Computed values

DFT-r2SCAN run on ZrN (space group Fm-3m), in shear on (001) along [110], other stresses relaxed finished: relative volume change at 21% shear strain = 0.1 %, relative volume change at 24.5% shear strain = 0.4 %, relative volume change at 28% shear strain = 0.8 %, relative volume change at 31.5% shear strain = 1.6 %, relative volume change at 35% shear strain = 2.7 %
r²SCAN with HSE06 band edges run on ordered In0.125Al0.875N (space group Cm), point defect Ni_i, ordered alloy, chemical potentials referenced to the elemental phases (remark: a lower state may be missing; not checked against measurements) finished: defect formation energy with E_F halfway between the VBM and CBM = 4.14 eV, energetically most favorable charge state, Fermi level halfway between VBM and CBM = 1 e
HSE06+rVV10 on r²SCAN+rVV10 geometries run on one Ru atom on free-standing monolayer 1H-MoSe2 with two neighbouring empty Se columns (remark: not checked against measurements; leaving the opening costs more) finished: through-sheet diffusion barrier from the deepest site = 0.95 eV
r²SCAN+rVV10 run on atomic H adsorbed on Ge(110), with one H on each top Ge atom, coverage 0.74 per nm², reacted: H2 (with H from the surface, unbound) (remark: not checked against measurements; other products may be lower) finished: energy change on reactive adsorption of the gas-phase molecule (negative if exothermic) = -1.53 eV
transition-state theory on ωB97M-V//r²SCAN+rVV10 run on amorphous Si3N4 with 4.3 NH2 and 4.3 NH per 100 Å² of surface, reaction [C4H11O3Si]* + Mo(CO)6 → [C4H11O3Si]Mo(CO)5* + CO at a full inhibitor layer of butyltrihydroxysilane (bound by Si(nBu)(OH)3 + NH2* → SiC4H11O3* + NH3; 3.4 per nm²), less one molecule per cell,, A = 1.16 nm², P = 10 Pa (remark: not checked against measurements; an unconfirmed saddle; its edge-sharing tetrahedra may be unusually reactive; one patch of a glass that a learned potential made; the reference layer relaxed to a lower form; the slab has a lower form; with estimated vibrations) finished: Arrhenius activation energy of the surface reaction starting from the adsorbed state at 250 °C = 1.39 eV, log10 k_fwd (k_fwd in s⁻¹, adsorbed reactant) at 250 °C = -1.7, log10 of the rate constant of the reverse reaction in s⁻¹ at 250 °C = 6.0, log10 of the reactive sticking coefficient at 250 °C = -10.7
CCSD(T)//PBE0-D3(BJ) run on gas-phase reaction ZnEt2 → ZnHEt + C2H4 (remark: not checked against measurements) finished: ΔH‡_298K for a single step = 187.6 kJ mol⁻¹
ωB97M-V/SMD//B3LYP-D4 run on the second transition state in the aqueous cleavage of the Si-N bond of Si(OH)3-NH2 (a cluster model of silicon nitride) by water (helped by H3PO4), 3 further explicit waters, etchant at 1 mol/L, associative path; at this point: H transfer finished: Si–N(leaving group) Wiberg bond index = 0.44, IAO atomic charge at the Si centre = 1.86 e, leaving N atom charge (IAO) = -0.76 e
DFT-r2SCAN run on P42/mnm phase of SnO2 in which zirconium substitutes for 2.08% of the tin atoms (5.7×10²⁰ dopants per cm³), neutral dopants arranged periodically, fixed undoped r2SCAN cell, without spin-orbit interaction (remark: not checked against measurements) finished: conduction electron group velocity as a fraction of the undoped band's at the filling level for one electron per dopant atom, corrected for folding by the dopant superlattice = 0.98, unfolded CB spectral weight at E_F assuming 1 e⁻ per dopant = 97 %, Zr-projected weight of the conduction band at the E_F expected for one electron per dopant = 0.2 %, conduction-band character from the original atom on the dopant site before substitution, at the one-electron-per-dopant Fermi level = 1.1 %
r²SCAN+rVV10 run on non-crystalline SiCN hydrogenated to 39 at.% H (cell formula Si36N22C28H54), reaction Si-N + HF → Si-F + H-N of one molecule with one Si-N bond, at one 1.77 Å bond picked as typical, with the attacked Si bonded to 1 N and 3 C, and the leaving N to 3 Si at angles of 113° and 119° to the bond, at the transition state (remark: the glass is a bond-switching model; the highest of 2 saddles) finished: imag. freq. (rest of host fixed) = 224 cm^-1, leaving-group distance d(Si–N_lg) at the attacked Si = 1.94 Å, Si–F_mol distance at the attacked Si = 2.21 Å, distance between the F of the molecule and the transferred H = 1.50 Å, distance between the leaving-group nitrogen and the transferring hydrogen = 1.08 Å
LDA on r²SCAN+rVV10 geometries run on a free-standing (101) film of 8 cation layers cut from monoclinic (P21/c) HfO2, with 2 H2O taken up on each face per 41 Å² cell (remark: the same calculation in r2SCAN+rVV10 missed its lab check) finished: specific surface energy (mean of both faces, relative to the crystal and free H2O at 0 K) = 0.24 J/m², total-energy change on adsorption per H2O added to the pristine slab (negative if stabilizing) = -2.250 eV
rev-vdW-DF2 run on CH3OH* → CH3O* + H* on the Si-terminated tetragonal WSi2(112) surface finished: breaking O-H bond distance at the TS = 1.29 Å, ν‡ (magnitude of the imaginary frequency, fixed slab) = 1183 cm^-1, q_Bader(ads) at the TS = -0.51 e, ΔZPE‡ (forward) = -0.19 eV
r²SCAN+rVV10 run on Si0.5Ge0.5(100)-2×1 capped with one H per dimer atom, etch step (*Ge)2SiF2 + HF(g) + H2O(g) → (*Ge)SiF3 + *GeH + H2O(g) (HF breaking the Si-Ge back bond, with H2O as the proton's relay; once the site has reacted with 1 HF), site with one Si atom initially bonded to two F (1.60, 1.60 Å) and two Ge (2.37, 2.37 Å), 1.22 nm² surface cell (remark: one random arrangement of the alloy) finished: ZPE correction to ΔE_coads of both molecules before reaction = 0.16 eV, zero-point contribution to the reaction energy with reactants and products both at infinite separation = 0.02 eV
a collision-limit estimate on ωB97M(2)//PBE0-D3(BJ) run on gas-phase reaction [Ba(NEt2)2]2 → 2 Ba(NEt2)2 (remark: not checked against measurements) finished: log10(k∞,max/s⁻¹) at 200 °C = -0.6, log10(k∞,max/s⁻¹) at 300 °C = 3.2, log10(k∞,max/s⁻¹) at 400 °C = 5.9
DFT-r2SCAN run on amorphous In-Ga-Zn oxide (In:Ga:Zn = 3:1:1), O atom (neighbours Zn at 1.86 Å (which has 3 O), Zn at 1.93 Å (4 O), Zn at 1.94 Å (4 O); 3.38 Å from the defect) at an O vacancy holding one H (charge -1; as H on metal; the missing O was bonded to 2 In and 1 Zn; nearest metals Ga at 1.1 Å, Zn at 1.8 Å, Zn at 2.0 Å, In at 3.3 Å and Zn at 3.4 Å) (remark: such values missed their lab check; a learned potential made the glass; it may ionize in a larger cell; metals trap two of the electrons, and in HSE06 such forms are almost never as stable as charge +1) finished: NQCC C_Q for ¹⁷O = 3.75 MHz, quadrupole asymmetry parameter η = 0.32
r²SCAN with HSE06 band edges run on cubic SrTiO3 (space group Pm-3m), point defect As_i (remark: a lower state may be missing) finished: maximum stable charge state = 5 e, minimum stable charge q_min = -1 e
ωB97M-V//ωB97X-D3(BJ) run on gas-phase dissociation Ti(NMe2)2(OH)2⁻ → Ti(NMe2)2(OH) + OH⁻ (remark: not checked against measurements) finished: reaction energy for dissociation at 0 K = 3.45 eV
binary-encounter-Bethe (BEB) theory on Hartree-Fock orbitals with an ωB97M-V threshold run on gaseous In(C5Me5), name: (pentamethylcyclopentadienyl)indium (remark: not checked against measurements) finished: peak electron-impact total ionization cross section (TICS) = 28.8 Å², electron energy E_max at peak ionization cross section = 72 eV
r²SCAN on HSE06 geometries run on corundum (Al2O3), Si_Al-Va_Al associate, charge +1, spin 3/2, about C3 symmetry, nucleus: Al with 6 O at 1.82 to 2.00 Å, 1.93 Å from the atom with the most spin, mean of 3 alike (remark: the ground state is unsure) finished: e²qQ/h of ²⁷Al = 3.43 MHz, Voronoi atomic spin population ρ = -0.006 electrons
ωB97M-V with measured sublimation enthalpies and rev-vdW-DF2's formation energy of the solid run on the reaction 2 Co(iPr-dad)2(g) + SiCl4(g) → Co2Si(s) + 4 CH3CN(g) + 2 C2H4(g) + 10 C2H2(g) + 4 H2(g) + 4 HCl(g) + 4 NH3(g), iPr-dad: 1,4-diisopropyl-1,4-diazabutadiene (remark: this method missed its lab check) finished: enthalpy of reaction at 298 K = 28.70 eV
r²SCAN + Landauer transport run on (11-24) twin boundary in WC-type WC (remark: this method missed its lab check on pure metals' clean boundaries; a lower structure may exist) finished: areal resistance = 8.25 fΩ m², mean electron reflectance = 67.6 %, Landauer conductance per unit area = 0.08195 ×10¹⁵ S/m²
HSE06+rVV10 on r²SCAN+rVV10 geometries run on lone nickel (Ni) atom on free-standing pristine monolayer 1H-WSe2, lattice stretched 2% in both in-plane directions (remark: the same calculation in r2SCAN+rVV10 missed its lab check) finished: depth of the deepest binding site below the free-atom energy (positive if bound) = 2.09 eV, energy at the top of the pass-through barrier, relative to the atom far from the sheet = -1.03 eV
scalar-relativistic PBE0 run on pair of neutral V and Bi atoms in vacuum, lowest electronic state found, relative to the separated-atom limit (remark: not checked against measurements; lacks spin-orbit coupling, which matters here) finished: E_int at R = 1 Å = 198.4 eV, E_int at R = 1.1 Å = 133.3 eV, E_int at R = 1.2 Å = 90.02 eV, E_int at R = 1.3 Å = 59.78 eV, E_int at R = 1.4 Å = 39.83 eV, E_int at R = 1.5 Å = 26.13 eV
DFT-r2SCAN run on B-doped InAs (F-43m, 6.25% of In sites substituted, 1.1×10²¹ cm⁻³), neutral dopants in a periodic supercell, lattice constants fixed at the undoped r2SCAN+rVV10 values, without SOC (remark: not checked against measurements; the doped cell's gap is inverted; the doped cell is a semimetal) finished: ΔE_VBM (doped minus undoped, host cores aligned) = -0.011 eV, remaining spectral weight at the top of the valence band = 91 %, B share of the VB edge = 0.6 %, change in CBM energy due to doping, with the host atom cores as reference = -0.200 eV, spectral weight retained by the conduction band edge = 94 %, B-projected weight of the conduction-band edge = 3.6 %
HISS run on incorporated water (one molecule, as H2O or two hydroxyls) in amorphous In-Ga-Zn-O with [In]:[Ga]:[Zn] = 2:1:2, at a site beside a void where it rests at charge 0 as two hydroxyls, with O bonded to In at 2.19 Å, Zn at 2.24 Å, In at 2.28 Å, and O bonded to Zn at 2.07 Å, Zn at 2.15 Å, In at 2.23 Å (remark: a learned potential made the glass; not checked against measurements, and a related check on crystals missed; one site in one model) finished: energy change on splitting the molecule into two hydroxyl groups = 0.00 eV